Q: What does DFT-HSE06 give for CaBiS$_{2}$Cl (C2/m, #12)?
A: The computed band gap is 2.81 eV.

Task: estimate the r2SCAN shifted to the HSE06 gap result for FrNd(SO$_{4}$)$_{2}$ (P$\bar{3}$, #147) (remark: 4f levels left out).
Answer: onset of direct absorption at 1 per μm 7.15 eV, computed onset above band gap 0.02 eV, onset of direct absorption at 10 per μm 7.27 eV, direct absorption at 589 nm 0.00 per μm and efficiency of an ideal solar cell 0.5 μm thick by direct absorption 0.0 %

Task: estimate the DFT-r2SCAN result for SrCaPb (Pnma, #62).
Answer: bulk over shear modulus 1.47, longitudinal sound speed 3.32 km/s, transverse sound speed 1.98 km/s, mean sound speed 2.20 km/s, Debye temperature 199 K and minimum lattice thermal conductivity 0.37 W/(m K)

Task: estimate the DFT-r2SCAN result for Ti4GaSnC2 (P-6m2).
Answer: field gradient Vzz (Ga) -15.7 ×10²¹ V/m², field gradient's asymmetry (Ga) 0.00, quadrupole coupling size (Ga) 65.1 MHz, highest NQR line (Ga) 32.6 MHz, field gradient Vzz (Sn) -29.8 ×10²¹ V/m² and field gradient's asymmetry (Sn) 0.00